Within GW (G₀W₀@PBEsol), Mg3Sb2 (space group P-3m1) is found to have a calculated smallest direct gap of 1.647 eV. SiSSe (space group P3m1) (+0.75% shear strain between [1-100] and [0001]) was studied in LDA, where its calculated smallest direct gap equals 1.349 eV. Y2InN3 (space group P-3m1) was studied in GW (G₀W₀@PBEsol), where its calculated smallest direct gap equals 2.751 eV. ordered Na0.5Li0.5Te (space group P63/mmc) (at 1.5 GPa) was studied in HSE06, where its calculated smallest direct gap equals 0.524 eV. Within GW (G₀W₀@PBE), ordered Ge0.75Si0.25O2 (space group R-3) is found to have a calculated smallest direct gap of 3.423 eV. Within GW (G₀W₀@PBE), antifluorite Na2S (space group Fm-3m) is found to have a calculated smallest direct gap of 4.168 eV. HfSi2O6 (space group C222) (+1.5% shear strain between [001] and [100]) was studied in PBE, where its calculated smallest direct gap equals 5.179 eV. Ge3C5 (space group Cm) was studied in HSE06@PBE (remark: doubtful: the step to a band edge, which was taken from another method's bands, may not hold here), where its calculated smallest direct gap equals 0.909 eV. Within HSE06, ordered CdS0.5Se0.5 (space group P3m1) (+3% biaxial strain in the (11-20) plane) is found to have a calculated smallest direct gap of 1.151 eV. In2PBr (space group P-6m2) was studied in HSE06@PBE, where its calculated smallest direct gap equals 0.924 eV. ordered WSe1.5S0.5 (space group Cm) (+0.8% biaxial strain in the (001) plane) was studied in HSE06@PBE, where its calculated smallest direct gap equals 1.900 eV. Within revPBE, ordered Mg0.5Zn0.5Al2O4 (space group F-43m) is found to have a calculated smallest direct gap of 4.683 eV.